Computed values

SCAN predicts that Ti3Ag (space group Pm-3m, no. 221) (remark: doubtful) has a mean Fermi velocity of 1.708 10⁵ m/s.

DFT-PBE gives a sheet of SnGeSb4Te8 (+1% uniaxial strain along a shortest lattice vector) a hole mass (harmonic mean over directions) of 0.411 m_e, an energy relative to the unstrained cell of 0.470 meV/atom and a uniaxial stress, positive in tension of 0.777 N/m.

PET-OMat-S (machine-learned potential) gives GaIn5N6 (space group P3m1) an energy of formation of -0.02 eV per atom.

DFT (LDA) gives MgCdSSe (space group R3m, no. 160) (uniaxial [0001] strain of +2.4%, laterally clamped) a calculated band gap of 1.35 eV.